First-principles data

DFT (PBEsol) run on SnSi₂CGe₂ in P3m1, #156 finished: elastic stiffness coefficient c44 = 49.73 GPa, Poisson's ratio (Voigt–Reuss–Hill average) = 0.239, Vickers hardness HV from an empirical formula = 8.600 GPa, longitudinal sound speed in the polycrystalline material = 5.929 km s⁻¹, transverse elastic wave velocity in the polycrystal = 3.473 km s⁻¹, Debye temperature from elastic constants = 426.1 K
PET-OMat-S+D3(BJ) (machine-learned potential) run on InGaAl₄P₆ in P3m1, #156 finished: elastic stiffness coefficient c44 = 37.90 GPa, maximum zone-centre vibrational frequency of the computational cell = 478.6 cm-1
SevenNet-l3i5+D3(BJ) (machine-learned potential) run on ScZnInO₄ in R3m, #160 finished: elastic stiffness coefficient c44 = 48.18 GPa, Poisson's ratio (Voigt–Reuss–Hill average) = 0.346, longitudinal sound speed in the polycrystalline material = 6.284 km s⁻¹, transverse elastic wave velocity in the polycrystal = 3.047 km s⁻¹, Debye temperature from elastic constants = 435.3 K
SevenNet-l3i5 (machine-learned potential) run on AlIn₂GaO₆ in R3, #146 finished: elastic stiffness coefficient c44 = 68.18 GPa, maximum zone-centre vibrational frequency of the computational cell = 635.4 cm-1, excess enthalpy over a mechanical mixture of R3 In₃GaO₆ and R3 Al₃GaO₆ = 30.21 meV atom⁻¹, Poisson's ratio (Voigt–Reuss–Hill average) = 0.293, longitudinal sound speed in the polycrystalline material = 6.464 km s⁻¹, transverse elastic wave velocity in the polycrystal = 3.497 km s⁻¹
MACE-MPA-0 (machine-learned potential) run on AgBiPI in R3m, #160 finished: elastic stiffness coefficient c44 = 0.74 GPa, Poisson's ratio (Voigt–Reuss–Hill average) = 0.418, longitudinal sound speed in the polycrystalline material = 1.921 km s⁻¹, transverse elastic wave velocity in the polycrystal = 0.722 km s⁻¹, Debye temperature from elastic constants = 80.12 K
MACE-MPA-0 (machine-learned potential) run on VReB₄ in P6̄m2, #187 finished: elastic stiffness coefficient c44 = 154.1 GPa
PET-OMat-S (machine-learned potential) run on SnSi₄C₃Ge₂ in I4̄m2, #119 finished: elastic stiffness coefficient c44 = 96.70 GPa, Poisson's ratio (Voigt–Reuss–Hill average) = 0.256, Vickers hardness HV from an empirical formula = 10.00 GPa, longitudinal sound speed in the polycrystalline material = 6.777 km s⁻¹, transverse elastic wave velocity in the polycrystal = 3.879 km s⁻¹, Debye temperature from elastic constants = 514.0 K
PET-MAD-S 1.6+D3(BJ) (machine-learned potential) run on PbGeC₂ in P3m1, #156 finished: elastic stiffness coefficient c44 = 64.68 GPa
PET-OMAD-S (machine-learned potential) run on Ge₃Sn₂SiN₈ in R3̄m, #166 finished: elastic stiffness coefficient c44 = 114.2 GPa, maximum zone-centre vibrational frequency of the computational cell = 843.1 cm-1, excess enthalpy over a mechanical mixture of R3̄m Ge₃Si₃N₈ and R3̄m Ge₃Sn₃N₈ = -13.07 meV atom⁻¹, Poisson's ratio (Voigt–Reuss–Hill average) = 0.233, Vickers hardness HV from an empirical formula = 20.96 GPa, longitudinal sound speed in the polycrystalline material = 7.777 km s⁻¹
DFT (PBEsol) run on ordered ZnSe₀.₅Te₀.₅ in P4̄m2, #115 finished: elastic stiffness coefficient c44 = 33.80 GPa, Poisson's ratio (Voigt–Reuss–Hill average) = 0.305, longitudinal sound speed in the polycrystalline material = 4.048 km s⁻¹, transverse elastic wave velocity in the polycrystal = 2.144 km s⁻¹, Debye temperature from elastic constants = 243.7 K
PET-OMat-S (machine-learned potential) run on NaBiSSe in R3m, #160 finished: elastic stiffness coefficient c44 = 20.16 GPa, Poisson's ratio (Voigt–Reuss–Hill average) = 0.253, longitudinal sound speed in the polycrystalline material = 3.505 km s⁻¹, transverse elastic wave velocity in the polycrystal = 2.016 km s⁻¹, Debye temperature from elastic constants = 225.0 K
PET-MAD-S 1.6 (machine-learned potential) run on CuInSSe in P3m1 finished: elastic stiffness coefficient c44 = 12.69 GPa, Poisson's ratio (Voigt–Reuss–Hill average) = 0.362, longitudinal sound speed in the polycrystalline material = 4.092 km s⁻¹, transverse elastic wave velocity in the polycrystal = 1.901 km s⁻¹, Debye temperature from elastic constants = 224.1 K